First-principles data

Within HSE06-D3(BJ)//r2SCAN+rVV10, the etch step (*Ge)2(*SiF)SiF + HF(g) → (*Ge)2SiF2 + *SiHF (HF breaking the Si-Si dimer bond; Ge in place of two of the site's Si neighbours) on Si(100)-(2×1), with one F on each dimer atom (1.18 nm² cell) (remark: not checked against measurements) is found to have a ΔE_ads before reaction (negative if bound) of -0.22 eV and a ΔE_rxn (separated reactants → product) of -1.42 eV. the gas-phase reaction AlMe3(NH3) → AlMe3 + NH3 was studied in ωB97M-V//PBE0-D3(BJ) in PySCF (remark: this method missed its lab check), where its bond-breaking enthalpy at 298 K equals 96.6 kJ/mol. Within DFT-r2SCAN, S on O's site in HfZrO4 in Cmmm (on the 4j site with 2 Hf + 1 Zr neighbours at a mean 2.10 Å) is found to have a closest sulfur–oxygen distance, charge state +6 of 1.51 angstrom, a displacement of S from the lattice site in charge state +6 of 1.84 angstrom, a closest sulfur–oxygen distance, charge state +4 of 1.60 angstrom and a displacement of S from the lattice site in charge state +4 of 1.76 angstrom. Within HSE06 on r2SCAN geometries, an O atom (bonded to 3 In and 1 Zn; 3.39 Å from the defect) at interstitial H (charge +1; as a hydroxyl; nearest metals In at 2.4 Å, In at 2.8 Å, In at 2.8 Å, In at 2.9 Å and Ga at 3.0 Å) in In-Ga-Zn oxide (amorphous, 4:1:1 metal atomic ratio) (remark: such values missed their lab check; a learned potential made the glass) is found to have a C_Q (e²qQ/h) of ¹⁷O of -2.33 MHz. Rh5B4 in P63/mmc, No. 194 (DFT-r2SCAN optimised crystal structure) was studied in r2SCAN + spin-orbit coupling + Boltzmann transport with a constant mean free path (remark: the same calculation in r2SCAN missed its lab check), where its apparent carrier density 1/(e·abs(⟨R_H⟩)) at 295 K equals 2.40 ×10²² cm⁻³ and its Hall mobility per nanometre of carrier mean free path (T = 295 K) equals 1.61 cm²/Vs. Within HSE06 on r2SCAN geometries, a Ga atom (bonded to 4 O at 1.82 to 1.89 Å) (the 3rd highest in coupling of 3 such) in low-density a-InGaZnO4 model with ρ = 5.24 g·cm⁻³ (non-defective cell, melt-quench realization 7) (remark: such values missed their lab check; a learned potential made the glass) is found to have a ⁷¹Ga C_Q of -18.0 MHz. Within DFT-PBEsol, perovskite SrHfO3 with 1 Ga substituting for Hf and 1 H interstitial per 8 formula units (lowest-energy config. found, stress = 0, SG P1, pseudocubic a ≤ b ≤ c) (remark: not checked against measurements; includes local shifts around the defects) is found to have a mean Hf polar displacement along the a axis of 0.001 angstrom, a mean polar off-centring of hafnium along the b axis of 0.003 angstrom, a mean Hf polar displacement along the c axis of 0.017 angstrom and a P_ion (formal charges) of 1.6 μC/cm2. Si segregant at the Ta-terminated Mo(110)/WC-type TaN(0001) coincidence interface (areal solute density 1/1.05 nm⁻², commensurate 15:14 surface cells, θ = 0.4°, ε(TaN) = 1.4%, -0.7%) was studied in DFT-PBEsol (remark: not checked against measurements; an idealized interface, with no sites tried inside the TaN), where its energy change on moving the solute from a substitutional site in bulk Mo to the most stable segregation site equals -0.35 eV. Within B2GP-PLYP-D3(BJ)//ωB97X-D3(BJ), the gas-phase ion-pair dissociation e⁻ + SnOCl2 → SnCl2⁺ + O⁻ + e⁻ (remark: not checked against measurements) is found to have a thermodynamic threshold (T = 0 K) of 10.86 eV. Within DFT-PBEsol, an interstitial F defect in a metal/orthorhombic Hf0.5Zr0.5O2/metal sandwich with W(001) as both electrodes (at interface 1, 1.9 Å away from the last atomic plane of the electrode, 7.5×10¹³ cm⁻²) (remark: one site in one model) is found to have a number of electrons transferred from the defect to the electrode (Bader) of -0.45 and a net Bader charge of the F atom of -0.80 e. the F-transfer step from adsorbed RhF3 to the Rh(111) surface, RhF3* → RhF2* + F* was studied in r2SCAN+rVV10//rev-vdW-DF2 (remark: the same calculation in rev-vdW-DF2 missed its lab check; the saddle is mainly another motion than the bond's breaking; the slab's lower magnetic state isn't used), where its activation energy from the adsorbed reactant equals 0.47 eV. Within transition-state theory on ωB97M-V//r2SCAN+rVV10, the reaction Ru(C5H5)* + H2 → RuH* + CpH on amorphous SiO2 with 4.1 OH per nm², carrying the product of O-H* + RuCp2 → O-Ru(C5H5)* + CpH (1.45 nm² cell, gas at 10 Pa) (remark: not checked against measurements; one patch of a glass that a learned potential made; the precursor's own reaction is doubtful; the slab has a lower form) is found to have an Arrhenius activation energy for product desorption into the gas phase at 250 °C of 3.37 eV and a base-10 logarithm of the product desorption rate constant in s⁻¹ at 250 °C of -13.8. Within r2SCAN-D4//ωB97X-D3(BJ), the fragmentation of an isolated GaBr3(CO) molecule into GaBr3⁻ and CO upon electron attachment (remark: not checked against measurements) is found to have a thermodynamic threshold (T = 0 K) of -1.82 eV. the gas-phase reaction Si(OMe)3(OiPr) → Si(OH)(OMe)3 + propene was studied in transition-state theory on CCSD(T)//PBE0-D3(BJ) (remark: not checked against measurements), where its base-10 logarithm of the high-pressure limiting rate constant (in s⁻¹) at 200 °C equals -14.9, its base-10 logarithm of the high-pressure limiting rate constant (in s⁻¹) at 300 °C equals -9.9 and its base-10 logarithm of the high-pressure limiting rate constant (in s⁻¹) at 400 °C equals -6.3. The band of the antisymmetric deformation of CH3 bonded to Si (6 modes per cell) at the reacting site after the step O-H* + SiMe3(NMe2) → O-SiMe3* + HNMe2 on hydroxylated monoclinic HfO2(001) (bridging OH density 7.6 nm⁻²) (supercell cross-section 1.1 nm²) was studied in rev-vdW-DF2 (remark: such values missed their lab check in r2SCAN+rVV10; the product may have lower forms), where its ω_harm (intensity-weighted mean) equals 1415 cm⁻¹. Within DFT-r2SCAN, the Si-terminated fluorite CoSi2(111) / 7 atomic planes of N-terminated rock-salt TaN(111) / Si-terminated fluorite CoSi2(111) junction (stacking sequence from the bottom, 9:13:9 surface-cell match, coherency strain at most 0.4%, relative azimuthal rotation of close-packed rows between neighbours 14° then 14°, untwinned leads of identical orientation) (remark: an idealized interface) is found to have a net areal charge density σ_Bader of the lower CoSi2 of 7.5 e/nm², a net Bader charge per unit area of the TaN of -14.9 e/nm² and a net Bader charge per unit area of the upper CoSi2 of 7.4 e/nm². the gas-phase protolysis Ir(EtCp)(chd) + HI → Ir(chd)I + EtCpH (EtCpH: 1-ethylcyclopentadiene, chd: 1,3-cyclohexadiene) was studied in transition-state theory with Eckart tunneling on ωB97M-V//ωB97X-D3(BJ) (remark: this method missed its lab check on rates), where its log10 k at 100 °C (high-pressure limit, k in cm³ molecule⁻¹ s⁻¹) equals -25.8, its log10 k at 200 °C (high-pressure limit, k in cm³ molecule⁻¹ s⁻¹) equals -23.3, its log10 k at 300 °C (high-pressure limit, k in cm³ molecule⁻¹ s⁻¹) equals -21.7 and its log10 k at 400 °C (high-pressure limit, k in cm³ molecule⁻¹ s⁻¹) equals -20.5. A Zn atom (bonded to 4 O; 3.08 Å from the defect) at an O vacancy holding one H (charge -1; as H on metal; the missing O was bonded to 2 Ga and 1 Zn; nearest metals Ga at 1.4 Å, Zn at 1.5 Å, Ga at 2.1 Å, Zn at 3.1 Å and Ga at 3.3 Å) in a-GaZnO (Ga:Zn = 2:1) was studied in DFT-r2SCAN (remark: not checked against measurements; a learned potential made the glass; metals trap two of the electrons, and in HSE06 such forms are almost never as stable as charge +1; without the cell's charged background, about 0.2 eV higher per unit of positive charge; with the core hole its sign may differ), where its ΔE_B(Zn 1s, initial state) with respect to the pristine-film Zn average equals 0.13 eV and its initial-state chemical shift of the Zn 1s XPS binding energy from the same atom's defect-free value equals -0.01 eV. Within PBEsol on rescaled r2SCAN geometries, ScAl3 in Pm-3m, No. 221 (remark: not checked against measurements) is found to have a bulk Sharvin conductance per unit area in the [1-21] direction at 300 K of 0.567 ×10¹⁵ S/m². the gas-phase dissociation RuI(CO)4⁺ → RuI(CO)3 + CO⁺ was studied in ωB97M-V//ωB97X-D3(BJ) (remark: not checked against measurements), where its D(0 K) equals 7.74 eV. Within DFT-r2SCAN, the Σ3 (11 11 -1)/(115)[1-10] asymmetric tilt grain boundary in fcc Cu is found to have a shortest copper-copper distance of 2.39 angstrom. Within r2SCAN-D4//ωB97X-D3(BJ), the gas-phase dissociative ionization e⁻ + AlH2(iBu) → AlH2⁺ + iBu + 2 e⁻ (remark: not checked against measurements) is found to have a thermodynamic threshold (T = 0 K) of 10.30 eV. Within rev-vdW-DF2, the reaction HiPr-amd* → iPr-amd* + H* on Co/Si-terminated CoSi(100) (HiPr-amd: N,N'-diisopropylacetamidine, iPr-amd: N,N'-diisopropylacetamidinate) (remark: not checked against measurements) is found to have a reaction energy with each species adsorbed separately of -0.31 eV. the binding of F⁻ to [VF3(H2O)3] in water to give [VF4(H2O)2]⁻ and H2O was studied in r2SCAN-D4/SMD//B3LYP-D4 with no outer waters (remark: the same calculation in ωB97M-V/SMD missed its lab check; the method's mean absolute error on like measurements is 8.8 log units), where its log₁₀ K_bind (25 °C) equals 13.7. Within ωB97M-V//ωB97X-D3(BJ), the gas-phase oxidative addition Rh(hfac)(CO) + SiH4 → RhH(SiH3)(hfac)(CO) (hfac: hexafluoroacetylacetonate) (remark: this method missed its lab check on transition metals' reaction enthalpies) is found to have a molar reaction enthalpy Δ_rH at T = 298 K of -157.8 kJ/mol, a Gibbs free energy of reaction at 100 °C and 1 bar of -102.5 kJ/mol, a Gibbs free energy of reaction at 200 °C and 1 bar of -87.1 kJ/mol, a Gibbs free energy of reaction at 300 °C and 1 bar of -71.9 kJ/mol and a Gibbs free energy of reaction at 400 °C and 1 bar of -56.7 kJ/mol. The reaction SiH2Cl2(g) → SiH2Cl* + Cl* (dissociative adsorption) at the two atoms of one dimer (bare Si and bare Si) on Si(001)-(2×1) with H on the surrounding sites and one C atom in the nearest non-bonded equivalent top-layer site (periodic surface cell, 2.36 nm²) was studied in transition-state theory on HSE06-D3(BJ)//r2SCAN+rVV10 with a ωB97M-V cluster correction (remark: r2SCAN+rVV10 missed its lab check on barriers), where its log₁₀ of the rate of crossing the barrier from the gas, per free site, in s⁻¹, at p = 1 Torr and T = 400 °C equals 3.6, its log₁₀ of the rate of crossing the barrier from the gas, per free site, in s⁻¹, at p = 1 Torr and T = 600 °C equals 3.2, its log₁₀ of the rate of crossing the barrier from the gas, per free site, in s⁻¹, at p = 1 Torr and T = 800 °C equals 2.9, its log₁₀ of the rate of crossing the barrier from the gas, per free site, in s⁻¹, at p = 1 Torr and T = 1000 °C equals 2.8, its log10 k_ads→TS (k in s⁻¹) at 400 °C equals 10.4 and its log10 k_ads→TS (k in s⁻¹) at 600 °C equals 10.7. Within DD-RSH-CAM, a tantalum interstitial (Ta_{i}) in YAG (Al5Y3O12) (remark: a lower state may be missing; this method missed its lab check) is found to have a highest stable defect charge state of 5 e and a lowest stable defect charge state of -1 e. Within PBEsol + Landauer transport, the C11b MoSi2(110) / 15.5 O atoms per nm² / C11b MoSi2(110) junction (listed from the bottom up, close-packed rows parallel) (remark: the same calculation in r2SCAN missed its lab check on sharp joins of pure metals; an idealized interface; sensitive to the cell, as the crystal has few channels; its magnetic state is unsure; a lower structure may exist) is found to have a RA_↑ of 79.1 fΩ m² and a spin-down areal resistance of 79.1 fΩ m². the third intermediate in the aqueous cleavage of the Si-N bond of Si(NH2)(OH)2-NH2 (a cluster model of silicon nitride) by HF with H3O⁺ (3 further explicit waters, etchant at 1 mol/L, its parts already together, associative path; at this point: adduct) was studied in ωB97M-V/SMD//B3LYP-D4, where its Wiberg bond index of the Si–N bond to the leaving group equals 0.45, its net atomic charge of the silicon centre from intrinsic atomic orbitals equals 1.86 e, its q_IAO(leaving N) equals -0.76 e and its Wiberg bond index of the newly formed Si–F bond equals 0.52. Within transition-state theory on r2SCAN+rVV10, a single Mo adatom on Ta(110) with Cu in a quarter of its top layer (remark: not checked against measurements; the added element's arrangement is assumed) is found to have a hopping rate per path in the easiest direction at 25 °C of 2.4e-10 s⁻¹, a hopping rate per path in the easiest direction at 100 °C of 7.4e-06 s⁻¹, a hopping rate per path in the easiest direction at 250 °C of 0.97 s⁻¹ and a hopping rate per path in the easiest direction at 400 °C of 670 s⁻¹. Within r2SCAN+rVV10, ordinary In–O bond in the vicinity of the interface of amorphous Al2O3 on amorphous InGaZnO4 (2.0 Å into the amorphous InGaZnO4 from interface 1, total charge 0, reaction: In-O + H2O → In-OH + H-O) (remark: one path at one site in one model; the bonds that change differ from those named; not checked against measurements) is found to have an E_IS − E(site⁰) − E(H2O, gas) of -0.52 eV, an energy of the transition state with respect to the neutral site plus free H2O of -0.26 eV and a FS energy referenced to the separated reactants, neutral site and gas-phase H2O of -0.68 eV. F2 on the bare TiN(100) surface (coverage 0.86 per nm², reacted: split into 2 × F (on Ti), 1 F-F bond opened) was studied in r2SCAN+rVV10, where its q_Bader(adsorbate), summed over its original atoms equals -1.35 e and its work function shift upon adsorption equals 1.04 eV.